Computed values

[r2SCAN with HSE06 band edges] zeta-niobia, Si_O center, site 8f (2 × Nb, mean bond length 1.94 Å) (remark: a charge may not be stable; an unsure finite-size correction; the host's gap is unsure): transition level above valence band (+6/+4) = 3.56 eV, transition level below conduction band (+6/+4) = 0.50 eV
[DFT-r2SCAN] monoclinic hafnium dioxide in P2₁/c, Bᵢ center, net spin moment: 1 μB for charge 0, 0 μB for charge -1 (remark: one charge is never the lowest (negative U); this method missed its lab check): transition level above valence band (0/-1) = 3.93 eV, transition level below conduction band (0/-1) = 0.66 eV
[DFT-HSE06] orthorhombic antimony(III) selenide in Pnma, Ge_Sb center, at the 4c position, 6 × Se at ⟨d⟩ = 2.95 Å (remark: not checked against measurements): transition level above valence band (+3/-1) = 0.48 eV, transition level below conduction band (+3/-1) = 0.98 eV
[DFT-r2SCAN] anatase (titania), Cr_Ti center, lowest-energy structure taken separately for each charge (remark: not checked against measurements): transition level above valence band (0/-1) = 1.45 eV, pressure coefficient of the transition level's height above the valence band (0/-1) = 7 meV/GPa, pressure coefficient of the transition level's depth below the conduction band (0/-1) = -11 meV/GPa
[dielectric-dependent range-separated hybrid r2SCAN] substitutional CH₂ on the Se site in a freestanding 2H-WSe₂ monolayer (remark: such values missed their lab check): transition level above valence band (0/-1) = 2.46 eV, transition level below conduction band (0/-1) = 0.12 eV, transition level relative to the vacuum level (0/-1) = -3.31 eV
[DFT-HSE06] substitutional N at the O site in a-InGaZnO with In:Ga:Zn = 5:1:3, O site, original bond lengths Ga–O 1.92 Å, Zn–O 2.14 Å, In–O 2.26 and 2.28 Å (remark: a learned potential made the glass; not checked against measurements, and a related check on crystals missed; one site in one model): transition level above valence band (+1/-1) = 1.49 eV
[DD-RSH-CAM + a hydrogenic model with r2SCAN's band mass] cadmoselite (cadmium selenide), Naᵢ center (remark: a lower state may be missing; spin-orbit coupling matters here, and is left out; this method missed its lab check): transition level above valence band (+1/0) = 2.09 eV, transition level below conduction band (+1/0) = 0.02 eV
[DD-RSH-CAM + a hydrogenic model with r2SCAN's band mass] hawleyite (cadmium(II) sulfide), Ga_Cd center (remark: this method missed its lab check): transition level above valence band (+1/0) = 2.65 eV, transition level below conduction band (+1/0) = 0.03 eV; vs lab value: CdS (P63mc): defect level below the conduction band = 0.03 eV (for Ga, donor, on Cd site), defect level below the conduction band = 33.1 meV (for Ga, donor, Cd site)
[DD-RSH-CAM] h-BN in P63/mmc, Cu on B's site (remark: less sure for a partly filled d or f shell; this method missed its lab check): transition level above valence band (+1/0) = 1.16 eV, transition level below conduction band (+1/0) = 5.57 eV, transition level above valence band (0/-1) = 2.94 eV, transition level below conduction band (0/-1) = 3.79 eV, transition level above valence band (-1/-2) = 6.15 eV, transition level below conduction band (-1/-2) = 0.58 eV
[DFT-r2SCAN] sinoite (disilicon dinitride oxide), F_O-O_N associate, lowest-energy structure taken separately for each charge (remark: not checked against measurements): transition level above valence band (0/-2) = 4.70 eV, pressure coefficient of the transition level's height above the valence band (0/-2) = 29 meV/GPa, pressure coefficient of the transition level's depth below the conduction band (0/-2) = 38 meV/GPa
[DFT-r2SCAN] hexagonal lanthanum(III) oxide, F_O center, lowest-energy structure taken separately for each charge (remark: its two charges lie on unlike sites or axes; one charge would lose its carrier to a band; not checked against measurements): transition level above valence band (+1/-1) = 4.23 eV, pressure coefficient of the transition level's height above the valence band (+1/-1) = 10 meV/GPa, pressure coefficient of the transition level's depth below the conduction band (+1/-1) = -8 meV/GPa
[r2SCAN with HSE06 band edges] orthorhombic lead zirconium oxide, P_Zr center (remark: the host's gap is unsure; this method missed its lab check): transition level above valence band (+1/-1) = 3.19 eV, transition level below conduction band (+1/-1) = 0.66 eV
[DD-r2SCAN] diamond cubic silicon in Fd-3m, Sb_Si-Nᵢ associate, net spin moment: 1 μB for charge +1, 0 μB for charge 0: transition level above valence band (+1/0) = 0.38 eV, transition level below conduction band (+1/0) = 0.77 eV
[G₀W₀@r2SCAN + r2SCAN relaxation energies] fluorite calcium fluoride, Si_F center (remark: an unsure finite-size correction; the host's gap may be too narrow; not converged with the cell's size; not checked against measurements): transition level above valence band (+5/+3) = 5.48 eV, transition level above valence band (+3/+2) = 6.75 eV
[rev-vdW-DF2] single Ti atom adsorbed on free-standing pentagonal PdSe₂ monolayer (remark: an unsure charge correction; such values missed their lab check): transition level above valence band (-1/-2) = 2.01 eV, transition level below conduction band (-1/-2) = -0.62 eV, transition level relative to the vacuum level (-1/-2) = -3.59 eV
[dielectric-dependent range-separated hybrid r2SCAN] a vacancy of P beside a vacancy of P across the layer in free-standing monolayer phosphorene (remark: such values missed their lab check): transition level above valence band (0/-1) = 1.95 eV, transition level below conduction band (0/-1) = 0.20 eV, transition level relative to the vacuum level (0/-1) = -3.81 eV
[DFT-r2SCAN] 4H-silicon carbide in P6₃mc, Ru_Si center, lowest-energy structure taken separately for each charge (remark: not checked against measurements): transition level above valence band (0/-1) = 2.31 eV, pressure coefficient of the transition level's height above the valence band (0/-1) = 6 meV/GPa, pressure coefficient of the transition level's depth below the conduction band (0/-1) = -3 meV/GPa
[DD-RSH-CAM] ceria (cerium(IV) oxide) in Fm-3m, N_O center (remark: r2SCAN misplaces the host's 4f levels; a charge may not be stable; this method missed its lab check): transition level above valence band (+4/+3) = 2.07 eV, transition level below conduction band (+4/+3) = 3.07 eV, transition level above valence band (+3/+2) = 2.10 eV, transition level below conduction band (+3/+2) = 3.03 eV
[DFT-HSE06] wurtzite AlN in P63mc, B on N's site (remark: the host's gap may be too narrow): transition level above valence band (-1/-2) = 3.60 eV, transition level below conduction band (-1/-2) = 2.00 eV
[DD-RSH-CAM] B3 aluminum antimonide, Oᵢ center (remark: a lower state may be missing; spin-orbit coupling matters here, and is left out; may be too deep; a charge may not be stable; a less sure level; this method missed its lab check): transition level above valence band (0/-1) = 0.64 eV, transition level below conduction band (0/-1) = 1.15 eV, transition level above valence band (-1/-2) = 0.65 eV, transition level below conduction band (-1/-2) = 1.14 eV
[DD-PBE0 on r2SCAN geometries] added Cu atom in a-LaAlO₃, energetically preferred site of each cell, arithmetic mean over cells (remark: not checked against measurements; a learned potential made the glass): transition level above valence band (+2/+1) = 2.63 eV, transition level above valence band (+1/-1) = 4.63 eV
[DFT-r2SCAN] wurtzite gallium(III) nitride in P6₃mc, K_Ga center, net spin moment: 1 μB for charge +1, 2 μB for charge 0 (remark: the spin is unsure; may be a broken-symmetry spin state; this method missed its lab check): transition level above valence band (+1/0) = 0.28 eV, transition level below conduction band (+1/0) = 2.09 eV
[r2SCAN+rVV10 on r2SCAN geometries] added Al atom in a-MgAl₂O₄, energetically preferred site of each cell, arithmetic mean over cells (remark: not checked against measurements; a learned potential made the glass; an electronic state is unsure): transition level above valence band (+1/0) = 4.06 eV
[HSE06 (relaxed in HSE06)] substitutional N at the O site in a-InGaZnO with In:Ga:Zn = 1:3:2, O site originally coordinated by Ga (1.84 Å), Zn (1.88 Å) and In (2.22 Å) (remark: a learned potential made the glass; not checked against measurements, and a related check on crystals missed; one site in one model): transition level above valence band (+1/-1) = 1.40 eV
[DFT-r2SCAN] N on O's site in amorphous In-Ga-Zn oxide (In:Ga:Zn = 10:1:1), at an O site originally bonded to Ga at 1.84 Å, Ga at 1.86 Å, Zn at 1.94 Å (remark: a learned potential made the glass; not checked against measurements, and a related check on crystals missed; one site in one model; includes a lasting rearrangement of the glass): transition level above valence band (+1/-1) = 1.26 eV
[DFT-HSE06] sapphire (aluminium oxide), Ru_Al center, net spin moment: 1 μB for charge 0, 0 μB for charge -1: transition level above valence band (0/-1) = 4.36 eV, transition level below conduction band (0/-1) = 3.76 eV
[G₀W₀@r2SCAN + r2SCAN relaxation energies] α-quartz silicon dioxide in P3₂21, Bᵢ center (remark: a lower state may be missing; the host's gap may be too narrow; not converged with the cell's size; not checked against measurements): transition level above valence band (+1/-1) = 5.91 eV, transition level above valence band (-1/-2) = 8.72 eV
[DFT-HSE06] molybdenite (molybdenum(IV) sulfide) in P6₃/mmc, Nb_Mo center (remark: may be too deep; less sure for a partly filled d or f shell; this method missed its lab check): transition level above valence band (0/-1) = 0.12 eV, transition level below conduction band (0/-1) = 1.32 eV
[DD-RSH-CAM] wurtzite zinc(II) oxide in P6₃mc, Re_Zn center (remark: spin-orbit coupling matters here, and is left out; less sure for a partly filled d or f shell; a charge may not be stable; an unsure finite-size correction; the host's gap may be too wide): transition level above valence band (+5/+4) = 0.01 eV, transition level below conduction band (+5/+4) = 3.93 eV
[DD-r2SCAN] IGZO (InGaZnO₄) in P2/m, Mn_Ga center, ordered cation arrangement, most stable geometry at each charge q (remark: not checked against measurements): transition level above valence band (0/-1) = 3.35 eV, pressure coefficient of the transition level's height above the valence band (0/-1) = 28 meV/GPa, pressure coefficient of the transition level's depth below the conduction band (0/-1) = -5 meV/GPa
[rev-vdW-DF2] Mo-site Cr paired with a neighbouring Se vacancy in free-standing ML 2H-MoSe₂ (remark: its spin or shape changed in this method; such values missed their lab check): transition level above valence band (+1/0) = -0.10 eV, transition level below conduction band (+1/0) = 1.59 eV, transition level relative to the vacuum level (+1/0) = -5.63 eV, transition level above valence band (0/-1) = 0.66 eV, transition level below conduction band (0/-1) = 0.83 eV, transition level relative to the vacuum level (0/-1) = -4.87 eV
[r2SCAN+rVV10+SOC] W-site Al in free-standing 2H-WS₂ single layer (remark: such values missed their lab check): transition level above valence band (-1/-2) = 1.85 eV, transition level below conduction band (-1/-2) = -0.14 eV, transition level relative to the vacuum level (-1/-2) = -3.87 eV